Computed values

ZrInBi2 (space group P4/mmm) by r2SCAN+rVV10 => In quadrupolar coupling constant CQ (absolute value) 416 MHz, position of the highest-frequency peak in the indium NQR spectrum 69.3 MHz, EFG tensor eigenvalue Vzz for Bi 33.1 ×10²¹ V/m², electric field gradient asymmetry η at the bismuth nucleus 0.00, Bi quadrupolar coupling constant CQ (absolute value) 338 MHz, position of the highest-frequency peak in the bismuth NQR spectrum 56.3 MHz
Sr6Bi2AsP (space group P2_1/c) by r2SCAN+rVV10 => As quadrupolar coupling constant CQ (absolute value) 28.9 MHz, position of the highest-frequency peak in the arsenic NQR spectrum 16.3 MHz, EFG tensor eigenvalue Vzz for P 1.49 ×10²¹ V/m², electric field gradient asymmetry η at the phosphorus nucleus 0.92
CaCu4ZnGa2 (space group R-3m) by r²SCAN => Zn quadrupolar coupling constant CQ (absolute value) 0.309 MHz, position of the highest-frequency peak in the zinc NQR spectrum 0.093 MHz, EFG tensor eigenvalue Vzz for Ga 5.09 ×10²¹ V/m², electric field gradient asymmetry η at the gallium nucleus 0.00, Ga quadrupolar coupling constant CQ (absolute value) 21.1 MHz, position of the highest-frequency peak in the gallium NQR spectrum 10.5 MHz
Ru2ZnP (space group Cmcm) by r²SCAN => Zn quadrupolar coupling constant CQ (absolute value) 3.08 MHz, position of the highest-frequency peak in the zinc NQR spectrum 0.891 MHz, EFG tensor eigenvalue Vzz for P -2.79 ×10²¹ V/m², electric field gradient asymmetry η at the phosphorus nucleus 0.03
strontium dioxide (space group Immm) by r²SCAN => O quadrupolar coupling constant CQ (absolute value) 18.7 MHz, position of the highest-frequency peak in the oxygen NQR spectrum 5.61 MHz
BaRuSn3 (space group I4mm) by r²SCAN => Ru quadrupolar coupling constant CQ (absolute value) 32.0 MHz, position of the highest-frequency peak in the ruthenium NQR spectrum 9.60 MHz
Rb2CaBe2S4 (space group C2/m) by r²SCAN => Ca quadrupolar coupling constant CQ (absolute value) 4.08 MHz, position of the highest-frequency peak in the calcium NQR spectrum 0.870 MHz, EFG tensor eigenvalue Vzz for Be -0.38 ×10²¹ V/m², electric field gradient asymmetry η at the beryllium nucleus 0.11, Be quadrupolar coupling constant CQ (absolute value) 0.480 MHz, position of the highest-frequency peak in the beryllium NQR spectrum 0.241 MHz
Sc2Au8Ga (space group Immm) by r²SCAN => Ga quadrupolar coupling constant CQ (absolute value) 46.7 MHz, position of the highest-frequency peak in the gallium NQR spectrum 23.6 MHz
Pt6InGa (space group P4/mmm) by r²SCAN => Ga quadrupolar coupling constant CQ (absolute value) 3.23 MHz, position of the highest-frequency peak in the gallium NQR spectrum 1.62 MHz
ScAu2Ge (space group Cmcm) by r²SCAN => Ge quadrupolar coupling constant CQ (absolute value) 28.1 MHz, position of the highest-frequency peak in the germanium NQR spectrum 4.51 MHz
Pd6GeBi2 (space group Immm) by r²SCAN => Bi quadrupolar coupling constant CQ (absolute value) 277 MHz, position of the highest-frequency peak in the bismuth NQR spectrum 42.6 MHz
Y5ZnGa2 (space group I4/mcm) by r²SCAN => Ga quadrupolar coupling constant CQ (absolute value) 13.6 MHz, position of the highest-frequency peak in the gallium NQR spectrum 7.23 MHz